Relaxed structures from a DFT study of these cases:
- an O vacancy with added 2 H near the interface of SiO2 on the polar faces of 4H-SiC
- an O vacancy near the interface of SiO2 on the polar faces of 4H-SiC

They can include metastable forms and reference structures, such as a clean host or a free molecule. Learned potentials proposed many of the starting structures, and made any amorphous part.

A periodic cell (C91H10O62Si120, charge +3, net moment 1 μB), relaxed in r2SCAN:
283
Lattice="11.0972 0 0 -0.4268 11.089 0 -0.8096 0.6209 25.9901" pbc="T T T"
C 4.021 4.649 0.48
C 0.866 5.355 0.532
C 4.906 1.661 0.622
C 3.162 7.657 0.575
C 10.823 0.134 0.748
C 7.939 1.058 0.726
C 1.853 2.417 0.733
C 6.15 6.867 0.702
C 8.26 9.046 0.7
C 2.297 10.592 0.731
C 9.969 3.071 0.813
C 7.003 3.909 0.765
C 0.161 8.306 0.794
C 5.285 9.837 0.768
C 9.153 6.059 0.868
Si 2.685 5.877 1.088
Si 3.598 2.909 1.23
Si 6.569 2.191 1.335
Si 0.574 3.634 1.33
Si 5.712 5.146 1.299
Si 4.877 8.103 1.335
Si 1.876 8.852 1.323
Si 7.015 10.334 1.272
Si 1.433 0.689 1.371
Si 8.686 4.33 1.442
Si 7.839 7.339 1.355
Si 9.959 9.521 1.383
Si 4.016 11.067 1.351
Si 9.596 1.366 1.521
Si -0.257 6.612 1.457
C 3.596 2.916 3.144
C 2.715 5.865 3.06
C 1.447 0.691 3.241
C 6.573 2.162 3.218
C 0.595 3.649 3.211
C 5.702 5.123 3.184
C 7.859 7.33 3.229
C 4.859 8.088 3.202
C 1.888 8.825 3.205
C 7.016 10.326 3.184
C 4.014 11.055 3.223
C 9.579 1.402 3.336
C 8.703 4.358 3.288
C -0.241 6.59 3.288
C 9.981 9.539 3.253
Si 3.164 1.195 3.848
Si 5.287 3.397 3.836
Si 2.316 4.15 3.795
Si 4.418 6.354 3.799
Si 1.479 7.092 3.837
Si 6.574 8.584 3.834
Si 6.149 0.442 3.855
Si 0.192 1.923 3.902
Si 8.269 2.639 3.904
Si 10.419 4.861 3.891
Si 7.411 5.609 3.862
Si 9.56 7.823 3.891
Si 3.587 9.326 3.854
Si 0.601 10.046 3.872
Si 8.706 10.762 3.905
C 6.151 0.428 5.744
C 3.165 1.186 5.746
C 5.293 3.39 5.731
C 2.322 4.141 5.71
C 7.419 5.608 5.744
C 4.429 6.353 5.705
C 1.477 7.087 5.73
C 6.571 8.576 5.728
C 3.589 9.317 5.744
C 0.184 1.917 5.776
C 8.274 2.639 5.774
C 10.424 4.861 5.763
C 9.567 7.819 5.766
C 0.605 10.043 5.762
C 8.707 10.766 5.777
Si 1.464 0.683 6.395
Si 9.562 1.408 6.385
Si 6.564 2.146 6.378
Si 3.592 2.905 6.376
Si 0.622 3.643 6.376
Si 8.707 4.371 6.372
Si 5.706 5.121 6.354
Si 2.743 5.856 6.372
Si -0.232 6.591 6.367
Si 7.846 7.339 6.363
Si 4.864 8.077 6.361
Si 1.891 8.811 6.382
Si 9.996 9.543 6.398
Si 6.996 10.288 6.394
Si 4.018 11.037 6.384
C 8.714 4.368 8.247
C 5.707 5.122 8.237
C -0.227 6.592 8.242
C 7.846 7.343 8.235
C 1.462 0.681 8.284
C 9.562 1.402 8.258
C 6.562 2.135 8.258
C 3.595 2.897 8.276
C 0.629 3.639 8.256
C 2.743 5.852 8.271
C 4.869 8.072 8.256
C 1.891 8.806 8.271
C 9.997 9.546 8.28
C 6.998 10.289 8.283
C 4.017 11.03 8.279
Si 6.974 3.865 8.838
Si 9.149 6.124 8.828
Si 7.859 0.925 8.919
Si 4.866 1.659 8.939
Si 1.895 2.408 8.925
Si 10.024 3.116 8.855
Si 4.017 4.616 8.917
Si 1.04 5.356 8.913
Si 6.148 6.839 8.888
Si 3.175 7.574 8.915
Si 0.186 8.309 8.903
Si 8.283 9.054 8.905
Si 5.293 9.79 8.92
Si 2.316 10.53 8.914
Si -0.676 11.274 8.912
C 10.039 3.099 10.721
C 6.967 3.854 10.689
C 9.148 6.127 10.677
C 7.864 0.928 10.828
C 1.892 2.416 10.831
C 4.022 4.616 10.823
C 1.038 5.349 10.822
C 6.151 6.836 10.784
C 3.179 7.574 10.821
C 0.18 8.302 10.793
C 8.282 9.051 10.797
C 5.294 9.789 10.824
C 2.31 10.53 10.801
C -0.683 11.282 10.803
C 4.863 1.656 10.866
Si 8.706 4.371 11.11
Si 1.454 0.684 11.422
Si 5.751 5.103 11.399
Si -0.275 6.57 11.41
Si 7.863 7.309 11.399
Si 1.88 8.808 11.431
Si 9.996 9.551 11.41
Si 7.004 10.286 11.449
Si 9.568 1.432 11.471
Si 6.587 2.171 11.462
Si 3.585 2.91 11.51
Si 0.588 3.632 11.473
Si 2.748 5.853 11.466
Si 4.884 8.069 11.474
Si 4.002 11.005 11.486
C 8.738 4.327 12.835
C 1.466 0.677 13.276
C 5.808 5.077 13.277
C -0.295 6.533 13.309
C 7.893 7.267 13.292
C 1.869 8.795 13.303
C 10.006 9.558 13.277
C 7.013 10.274 13.333
C 9.573 1.45 13.444
C 6.608 2.172 13.394
C 0.557 3.626 13.421
C 2.774 5.859 13.37
C 4.911 8.053 13.413
C 4.006 10.977 13.402
C 3.574 2.921 13.468
Si 7.623 5.44 13.816
Si 8.341 2.878 13.903
Si 10.184 4.796 13.872
Si 4.543 6.3 13.941
Si 1.409 7.075 13.916
Si 9.585 7.816 13.868
Si 0.606 10.046 13.903
Si 6.155 0.418 13.969
Si 3.153 1.148 13.977
Si 0.214 1.875 14.015
Si 5.336 3.411 13.979
Si 6.651 8.526 13.983
Si 3.546 9.215 14.05
Si 8.716 10.776 13.953
Si 2.238 4.196 14.057
C 8.701 4.413 15.159
H 1.248 7.146 15.363
O 9.53 7.945 15.497
O 0.665 10.209 15.548
O 6.04 0.378 15.58
O 2.952 1.027 15.607
O 5.505 3.621 15.609
O 4.783 6.16 15.569
O 6.982 8.559 15.613
O 8.722 10.518 15.584
O 0.422 1.657 15.673
O 1.988 4.472 15.673
O 3.328 8.93 15.666
Si 1.527 0.541 16.236
H 8.677 4.457 16.245
Si 8.479 9.005 16.154
Si 5.182 4.91 16.537
Si 6.226 0.692 17.136
H 10.406 1.696 17.108
Si 2.398 5.125 17.105
O 2.428 6.738 17.114
Si 3.083 8.229 17.125
O 7.453 1.734 17.274
O 3.877 4.564 17.43
O 4.898 1.408 17.739
O 6.274 5.275 17.668
O 8.753 8.947 17.725
O 4.541 8.147 17.809
O 1.213 11.497 17.839
O 6.09 10.363 17.876
O 10.015 1.473 17.966
O 2.094 9.094 18.076
O 1.5 4.551 18.335
Si 8.593 2.091 18.354
O 8.714 3.714 18.499
O 8.949 6.441 18.667
Si 5.583 9.031 18.655
Si 8.396 7.947 18.937
Si 1.486 10.316 18.938
Si 4.586 2.172 19.13
O 6.789 8.037 19.081
O 3.012 2.531 19.243
Si 5.883 5.014 19.259
O 5.492 3.456 19.407
Si 8.69 5.034 19.432
Si 1.893 3.608 19.593
O 8.129 1.383 19.745
O 0.079 9.996 19.673
H 4.839 5.903 19.761
O 4.861 9.526 20.005
O 0.539 2.889 20.137
O 7.242 5.19 20.134
O 2.505 10.658 20.174
O 4.993 1.136 20.294
O 9.099 8.497 20.287
O 9.818 4.809 20.586
Si 4.057 10.745 20.667
Si 10.089 9.657 20.799
O 2.422 4.515 20.887
Si 8.621 1.092 21.243
Si -0.553 3.487 21.156
O 9.22 10.919 21.314
O 9.486 2.414 21.687
O 0.976 6.57 21.679
Si 1.589 5.121 22.104
O -0.208 8.994 22.098
O 7.325 0.896 22.208
O 4.47 10.665 22.238
O 0.334 4.1 22.454
Si 0.318 7.635 22.691
Si 5.596 11.494 23.064
H -0.866 4.212 23.517
O 2.412 5.503 23.521
O -0.691 6.844 23.664
H 2.055 6.795 23.693
O 1.653 7.791 23.751
O 5.231 1.553 23.87
O 4.07 3.709 24.148
O 9.569 4.467 24.238
O 2.595 1.623 24.339
O 9.79 2.023 24.283
O 4.98 6.058 24.265
O 6.802 8.178 24.328
O 4.13 8.4 24.293
O 2.308 10.159 24.257
O 8.708 10.365 24.319
O 6.144 10.59 24.279
O -0.021 11.239 24.31
Si 3.67 5.157 24.629
Si 4.062 2.216 24.731
Si 5.394 7.529 24.84
Si 2.641 8.705 24.786
Si 7.324 9.664 24.839
Si 1.466 11.372 24.89
Si 9.618 11.606 24.88
Si 10.039 5.996 24.979
Si 8.888 3.06 25.129
O 7.5 2.124 25.303
O 8.562 6.504 25.416
H 1 3.021 25.625
H 6.261 4.522 25.661
H -0.689 8.887 25.687
H 4.482 10.486 25.666

A periodic cell (C91H10O62Si120, charge +2), relaxed in r2SCAN:
283
Lattice="11.0972 0 0 -0.4268 11.089 0 -0.8096 0.6209 25.9901" pbc="T T T"
C 4.042 4.642 0.489
C 0.902 5.352 0.539
C 4.925 1.647 0.64
C 3.186 7.654 0.606
C 10.847 0.123 0.745
C 7.963 1.048 0.728
C 1.877 2.409 0.74
C 6.161 6.864 0.696
C 8.278 9.039 0.701
C 2.319 10.586 0.747
C 9.996 3.065 0.804
C 7.023 3.9 0.766
C 0.184 8.303 0.801
C 5.308 9.829 0.778
C 9.171 6.05 0.865
Si 2.732 5.878 1.105
Si 3.624 2.906 1.242
Si 6.589 2.183 1.34
Si 0.603 3.615 1.343
Si 5.727 5.138 1.299
Si 4.892 8.099 1.345
Si 1.903 8.844 1.341
Si 7.032 10.325 1.282
Si 1.459 0.679 1.381
Si 8.7 4.318 1.444
Si 7.847 7.332 1.351
Si 9.978 9.514 1.391
Si 4.038 11.057 1.368
Si 9.617 1.355 1.524
Si -0.241 6.617 1.462
C 2.735 5.858 3.07
C 1.466 0.685 3.247
C 6.594 2.155 3.221
C 3.616 2.91 3.152
C 0.615 3.646 3.214
C 5.722 5.118 3.185
C 7.878 7.323 3.225
C 4.88 8.082 3.211
C 1.906 8.821 3.218
C 7.037 10.321 3.189
C 4.034 11.047 3.235
C 9.601 1.397 3.335
C 8.724 4.352 3.285
C -0.222 6.584 3.287
C 10 9.534 3.256
Si 5.307 3.393 3.843
Si 2.34 4.145 3.807
Si 4.44 6.35 3.811
Si 1.5 7.088 3.848
Si 6.593 8.578 3.843
Si 6.169 0.437 3.866
Si 3.184 1.19 3.859
Si 0.212 1.916 3.91
Si 8.288 2.634 3.91
Si 10.438 4.856 3.898
Si 7.429 5.603 3.867
Si 9.577 7.819 3.897
Si 3.607 9.319 3.869
Si 0.619 10.041 3.883
Si 8.725 10.757 3.912
C 6.168 0.425 5.75
C 5.311 3.387 5.735
C 2.339 4.138 5.714
C 7.437 5.605 5.745
C 4.446 6.35 5.711
C 1.493 7.083 5.735
C 6.59 8.573 5.732
C 3.182 1.183 5.751
C 0.201 1.915 5.778
C 8.292 2.636 5.775
C 10.441 4.859 5.764
C 9.583 7.816 5.767
C 3.606 9.313 5.753
C 0.621 10.041 5.767
C 8.724 10.764 5.779
Si 1.48 0.681 6.404
Si 9.579 1.405 6.394
Si 6.581 2.144 6.387
Si 3.61 2.903 6.385
Si 0.639 3.641 6.384
Si 8.724 4.369 6.38
Si 5.723 5.119 6.363
Si 2.76 5.854 6.382
Si -0.216 6.588 6.376
Si 7.862 7.336 6.372
Si 4.881 8.074 6.372
Si 1.907 8.808 6.393
Si 10.011 9.541 6.407
Si 7.013 10.286 6.403
Si 4.035 11.035 6.395
C 8.729 4.367 8.249
C 5.723 5.121 8.241
C -0.214 6.591 8.245
C 7.861 7.341 8.239
C 1.476 0.681 8.287
C 9.578 1.401 8.258
C 6.578 2.136 8.261
C 3.61 2.896 8.279
C 0.643 3.639 8.255
C 2.757 5.851 8.274
C 4.885 8.071 8.261
C 1.905 8.806 8.276
C 10.01 9.544 8.282
C 7.013 10.289 8.286
C 4.032 11.03 8.284
Si 6.99 3.868 8.844
Si 9.161 6.123 8.835
Si 7.873 0.927 8.922
Si 4.879 1.661 8.943
Si 1.908 2.411 8.929
Si 10.038 3.116 8.857
Si 4.031 4.618 8.922
Si 1.052 5.356 8.916
Si 6.162 6.84 8.895
Si 3.187 7.574 8.92
Si 0.196 8.31 8.909
Si 8.295 9.055 8.911
Si 5.306 9.792 8.926
Si 2.328 10.532 8.919
Si -0.665 11.275 8.915
C 10.049 3.104 10.715
C 6.982 3.857 10.693
C 9.16 6.127 10.681
C 7.876 0.93 10.829
C 1.905 2.417 10.832
C 4.036 4.617 10.826
C 1.049 5.351 10.823
C 6.164 6.837 10.79
C 3.191 7.575 10.823
C 0.191 8.303 10.796
C 8.294 9.052 10.802
C 5.307 9.791 10.827
C 2.323 10.532 10.804
C -0.67 11.282 10.804
C 4.877 1.658 10.868
Si 8.73 4.363 11.114
Si 1.469 0.683 11.418
Si 5.769 5.1 11.4
Si -0.26 6.569 11.408
Si 7.88 7.307 11.4
Si 1.894 8.806 11.426
Si 10.011 9.55 11.407
Si 7.019 10.286 11.447
Si 9.585 1.434 11.461
Si 6.603 2.171 11.457
Si 3.599 2.908 11.504
Si 0.601 3.63 11.464
Si 2.762 5.851 11.462
Si 4.899 8.067 11.471
Si 4.018 11.005 11.481
C 8.736 4.345 12.838
C 1.473 0.683 13.276
C 5.812 5.086 13.282
C -0.288 6.54 13.31
C 7.898 7.277 13.299
C 1.876 8.802 13.301
C 10.013 9.565 13.278
C 7.02 10.284 13.335
C 9.581 1.459 13.439
C 6.616 2.18 13.392
C 0.562 3.632 13.419
C 2.78 5.864 13.369
C 4.917 8.06 13.415
C 4.014 10.985 13.401
C 3.581 2.925 13.466
Si 7.633 5.445 13.812
Si 8.352 2.884 13.893
Si 10.193 4.799 13.865
Si 4.55 6.304 13.933
Si 1.418 7.078 13.907
Si 9.594 7.821 13.863
Si 0.616 10.049 13.895
Si 8.727 10.786 13.94
Si 6.164 0.428 13.96
Si 3.161 1.153 13.968
Si 0.221 1.88 14.002
Si 5.344 3.415 13.97
Si 2.246 4.198 14.045
Si 6.66 8.533 13.976
Si 3.555 9.222 14.036
C 8.716 4.412 15.162
H 1.259 7.153 15.354
O 9.538 7.958 15.498
O 0.672 10.213 15.546
O 6.04 0.406 15.579
O 2.958 1.035 15.605
O 5.503 3.621 15.608
O 4.779 6.165 15.57
O 6.986 8.575 15.615
O 8.731 10.535 15.578
O 0.421 1.662 15.669
O 2.001 4.474 15.67
O 3.33 8.947 15.659
Si 8.486 9.023 16.139
Si 1.531 0.55 16.221
H 8.697 4.453 16.248
Si 5.181 4.912 16.526
Si 6.21 0.727 17.129
H 10.393 1.693 17.083
Si 2.404 5.135 17.094
O 2.432 6.748 17.113
Si 3.08 8.24 17.106
O 7.434 1.771 17.289
O 3.881 4.573 17.436
O 4.882 1.443 17.742
O 6.272 5.275 17.667
O 8.753 8.975 17.717
O 4.538 8.162 17.795
O 1.214 11.508 17.832
O 6.074 10.399 17.878
O 10.008 1.499 17.953
O 2.096 9.1 18.073
O 1.501 4.58 18.334
Si 8.589 2.114 18.353
O 8.718 3.736 18.529
Si 5.571 9.056 18.636
O 8.937 6.469 18.669
Si 8.38 7.977 18.919
Si 1.484 10.325 18.923
Si 4.566 2.198 19.136
O 6.776 8.062 19.065
O 2.993 2.562 19.269
Si 5.861 5.034 19.251
O 5.475 3.478 19.433
Si 8.668 5.067 19.437
Si 1.881 3.654 19.605
O 8.133 1.402 19.746
H 4.819 5.931 19.744
O 0.073 9.998 19.657
O 4.846 9.537 19.99
O 0.511 2.947 20.138
O 7.217 5.226 20.134
O 2.491 10.664 20.174
O 4.974 1.151 20.291
O 9.06 8.531 20.285
O 9.78 4.869 20.618
Si 4.049 10.756 20.657
Si 10.074 9.68 20.777
O 2.393 4.556 20.901
Si 8.621 1.122 21.245
Si -0.574 3.542 21.16
O 9.232 10.955 21.31
O 9.471 2.458 21.689
O 1.022 6.619 21.751
O -0.255 8.99 22.077
O 7.329 0.908 22.21
Si 1.629 5.157 22.173
O 4.48 10.664 22.223
O 0.311 4.153 22.462
Si 0.431 7.732 22.729
Si 5.599 11.487 23.061
H 9.342 7.021 23.209
H -0.713 4.21 23.503
O 2.411 5.389 23.567
O -0.864 6.876 23.58
O 5.233 1.522 23.89
O 1.37 7.93 23.986
O 4.171 3.707 24.209
O 9.67 4.44 24.238
O 9.834 1.985 24.272
O 5.011 6.03 24.269
O 6.799 8.164 24.325
O 4.071 8.318 24.268
O 2.445 10.19 24.326
O 8.732 10.331 24.32
O 6.161 10.57 24.26
O 0.026 11.182 24.322
O 2.599 1.643 24.359
Si 3.664 5.154 24.616
Si 4.08 2.213 24.754
Si 5.37 7.514 24.83
Si 2.587 8.659 24.788
Si 7.331 9.654 24.845
Si 1.517 11.359 24.905
Si 9.662 11.566 24.881
Si 8.935 3.016 25.128
Si 10.07 5.909 25.054
O 7.541 2.095 25.299
O 8.594 6.474 25.401
H 1.03 3.012 25.632
H 6.27 4.511 25.662
H -0.647 8.887 25.694
H 4.485 10.471 25.676

A periodic cell (C91H10O62Si120, charge +2), relaxed in r2SCAN:
283
Lattice="11.0972 0 0 -0.4268 11.089 0 -0.8096 0.6209 25.9901" pbc="T T T"
C 0.837 5.334 0.433
C 4.035 4.638 0.49
C 4.912 1.639 0.61
C 7.946 1.036 0.723
C 1.868 2.388 0.715
C 6.14 6.858 0.702
C 3.163 7.626 0.653
C 8.256 9.025 0.698
C 2.308 10.552 0.73
C 10.833 0.101 0.755
C 9.979 3.03 0.813
C 7.008 3.884 0.775
C 0.165 8.29 0.796
C 5.286 9.807 0.769
C 9.137 6.06 0.854
Si 2.68 5.838 1.119
Si 3.602 2.877 1.233
Si 6.581 2.164 1.342
Si 0.576 3.609 1.289
Si 5.73 5.13 1.322
Si 7.02 10.32 1.28
Si 1.439 0.662 1.365
Si 8.705 4.304 1.427
Si -0.258 6.582 1.415
Si 7.838 7.329 1.373
Si 4.882 8.087 1.37
Si 1.866 8.834 1.361
Si 9.962 9.5 1.391
Si 4.02 11.042 1.352
Si 9.608 1.346 1.514
C 3.605 2.898 3.14
C 2.715 5.838 3.068
C 1.456 0.672 3.235
C 6.577 2.145 3.221
C 0.607 3.635 3.187
C 5.709 5.109 3.192
C 7.857 7.319 3.237
C 4.866 8.072 3.222
C 1.889 8.809 3.225
C 7.019 10.31 3.188
C 4.021 11.037 3.221
C 9.585 1.381 3.332
C 8.713 4.348 3.275
C -0.234 6.569 3.261
C 9.984 9.52 3.257
Si 5.295 3.379 3.844
Si 2.318 4.125 3.801
Si 4.424 6.338 3.814
Si 1.475 7.072 3.844
Si 6.157 0.427 3.865
Si 3.17 1.177 3.852
Si 0.198 1.909 3.893
Si 8.281 2.625 3.902
Si 10.432 4.845 3.882
Si 7.424 5.594 3.87
Si 9.569 7.803 3.89
Si 6.582 8.573 3.855
Si 3.591 9.312 3.87
Si 0.601 10.033 3.883
Si 8.712 10.748 3.911
C 6.159 0.416 5.748
C 3.175 1.174 5.745
C 5.302 3.379 5.733
C 2.331 4.127 5.708
C 7.429 5.597 5.746
C 4.436 6.341 5.711
C 1.483 7.074 5.731
C 6.58 8.566 5.738
C 0.194 1.907 5.768
C 8.284 2.629 5.769
C 10.435 4.849 5.754
C 9.576 7.805 5.763
C 3.597 9.306 5.752
C 0.611 10.033 5.766
C 8.714 10.753 5.779
Si 1.471 0.674 6.4
Si 9.572 1.397 6.388
Si 6.575 2.137 6.385
Si 3.601 2.894 6.383
Si 0.631 3.631 6.378
Si 8.719 4.36 6.377
Si 5.716 5.111 6.363
Si 2.749 5.843 6.38
Si -0.225 6.577 6.374
Si 7.856 7.328 6.373
Si 4.872 8.067 6.375
Si 1.897 8.8 6.391
Si 10.002 9.531 6.406
Si 7.005 10.279 6.406
Si 4.027 11.028 6.395
C 8.727 4.361 8.246
C 5.719 5.115 8.24
C -0.217 6.584 8.243
C 7.857 7.336 8.24
C 1.473 0.675 8.285
C 9.575 1.395 8.255
C 6.575 2.13 8.26
C 3.607 2.889 8.277
C 0.64 3.631 8.251
C 2.753 5.844 8.272
C 4.88 8.066 8.262
C 1.901 8.8 8.275
C 10.007 9.537 8.282
C 7.009 10.283 8.289
C 4.028 11.024 8.284
Si 6.988 3.862 8.843
Si 9.158 6.118 8.835
Si 7.871 0.922 8.923
Si 4.877 1.655 8.944
Si 1.905 2.405 8.927
Si 10.035 3.11 8.855
Si 4.028 4.611 8.921
Si 1.048 5.349 8.915
Si 6.159 6.835 8.896
Si 3.183 7.569 8.92
Si 0.194 8.303 8.909
Si 8.293 9.049 8.914
Si 5.303 9.787 8.929
Si 2.326 10.527 8.921
Si -0.668 11.269 8.915
C 10.05 3.1 10.714
C 6.984 3.854 10.692
C 9.161 6.124 10.681
C 7.878 0.927 10.83
C 1.906 2.413 10.831
C 4.037 4.613 10.824
C 1.05 5.347 10.822
C 6.165 6.834 10.791
C 3.192 7.573 10.823
C 0.194 8.299 10.797
C 8.296 9.049 10.805
C 5.309 9.788 10.831
C 2.326 10.528 10.808
C -0.668 11.278 10.804
C 4.879 1.654 10.869
Si 8.732 4.359 11.114
Si 1.472 0.679 11.421
Si 5.77 5.097 11.4
Si -0.257 6.565 11.409
Si 7.881 7.304 11.403
Si 1.897 8.803 11.431
Si 10.014 9.547 11.41
Si 9.587 1.431 11.462
Si 6.606 2.169 11.459
Si 3.601 2.904 11.504
Si 0.603 3.625 11.463
Si 2.765 5.849 11.459
Si 4.901 8.065 11.475
Si 7.021 10.284 11.452
Si 4.022 11.003 11.49
C 8.741 4.344 12.838
C 1.48 0.681 13.28
C 5.817 5.085 13.282
C -0.281 6.538 13.312
C 7.903 7.276 13.302
C 1.884 8.8 13.308
C 10.02 9.563 13.28
C 7.026 10.284 13.341
C 9.588 1.458 13.441
C 6.622 2.182 13.392
C 0.569 3.629 13.418
C 2.788 5.864 13.362
C 4.923 8.06 13.421
C 4.026 10.986 13.417
C 3.588 2.923 13.466
Si 7.639 5.443 13.814
Si 8.359 2.883 13.894
Si 10.199 4.797 13.865
Si 4.557 6.303 13.935
Si 1.426 7.074 13.908
Si 9.6 7.819 13.866
Si 0.622 10.047 13.902
Si 8.734 10.784 13.944
Si 6.178 0.434 13.975
Si 3.168 1.152 13.976
Si 0.229 1.878 14.006
Si 5.351 3.416 13.973
Si 2.257 4.197 14.033
Si 6.667 8.533 13.984
Si 3.562 9.222 14.048
C 8.722 4.41 15.163
H 1.273 7.142 15.357
O 9.546 7.955 15.501
O 6.096 0.447 15.598
O 2.964 1.036 15.614
O 5.511 3.625 15.611
O 4.791 6.168 15.572
O 6.998 8.578 15.623
O 0.681 10.212 15.553
O 8.744 10.535 15.581
O 0.43 1.66 15.674
O 2.028 4.485 15.653
O 3.342 8.952 15.675
Si 8.5 9.023 16.146
Si 1.538 0.548 16.233
H 8.704 4.452 16.25
Si 5.2 4.918 16.532
H 10.418 1.715 17.1
Si 2.421 5.145 17.076
O 2.455 6.759 17.127
Si 3.098 8.255 17.129
Si 6.257 0.765 17.154
O 7.479 1.807 17.354
O 3.896 4.588 17.442
O 4.919 1.482 17.747
O 6.304 5.282 17.661
O 8.783 8.984 17.722
O 4.556 8.199 17.825
O 1.223 11.505 17.845
O 6.101 10.43 17.9
O 10.055 1.534 17.982
O 2.108 9.105 18.101
O 1.485 4.552 18.27
Si 8.649 2.167 18.403
O 8.799 3.788 18.566
O 9.002 6.512 18.741
Si 5.605 9.084 18.659
Si 8.42 8.015 18.952
Si 1.515 10.341 18.954
Si 4.6 2.234 19.142
O 6.81 8.084 19.073
O 3.021 2.584 19.283
Si 5.923 5.064 19.256
O 5.495 3.52 19.449
Si 8.748 5.102 19.506
Si 1.901 3.683 19.566
H 4.895 5.982 19.74
O 0.13 10.023 19.742
O 8.21 1.483 19.813
O 4.902 9.566 20.03
O 0.573 3.02 20.222
O 7.27 5.239 20.151
O 2.551 10.7 20.175
O 5.027 1.189 20.294
O 9.081 8.612 20.306
O 2.478 4.73 20.744
O 9.859 4.919 20.69
Si 4.101 10.798 20.672
Si -0.994 9.729 20.844
Si 8.706 1.205 21.31
Si -0.477 3.626 21.302
O 9.291 11.02 21.371
O 9.575 2.513 21.772
O 1.125 6.795 21.757
Si 1.68 5.285 21.997
O -0.272 9.02 22.172
O 4.523 10.734 22.248
O 7.39 0.981 22.253
O 0.529 4.273 22.488
Si 0.164 7.626 22.748
H 3.114 6.627 23.127
Si 5.641 11.584 23.073
O 2.762 5.729 23.316
O -0.9 6.693 23.479
O 5.261 1.671 23.831
O 3.831 3.674 24.128
O 9.178 4.447 24.224
O 1.18 7.781 24.185
O 3.918 8.044 24.223
O 2.635 1.487 24.307
O 9.795 1.994 24.317
O 5.149 5.929 24.329
O 6.672 8.245 24.276
O 2.325 10.041 24.258
O 8.688 10.351 24.322
O 6.131 10.666 24.307
O -0.022 11.166 24.323
Si 4.038 2.185 24.722
Si 3.771 5.135 24.69
Si 9.793 5.847 24.815
Si 5.372 7.472 24.849
Si 7.289 9.687 24.842
H 0.819 7.151 24.876
Si 2.553 8.605 24.881
Si 1.472 11.275 24.886
Si 9.619 11.586 24.89
Si 8.857 3.08 25.084
O 7.478 2.121 25.313
O 8.52 6.682 25.394
H 1.016 2.984 25.606
H 6.282 4.489 25.675
H -0.691 8.904 25.691
H 4.478 10.446 25.665
